DFT results

Rb4CrS4 (P-43m) by GGA-PBEsol → cell volume per atom 30.8 Å³ per atom
SnGe2SeTe2 (P3m1, no. 156) by DFT-LDA → cell volume per atom 25.7 Å³ per atom
Sr2HfZrO6 (I4/m, no. 87) by WC → calculated minimum vertical band gap 3.899 eV
cubic strontium titanate, under biaxial strain of -0.75% in the (111) plane by PBE0 → calculated electronic band gap 4.07 eV [experimental value: unstrained SrTiO3 (cubic perovskite, Pm-3m): band gap 3.2 eV]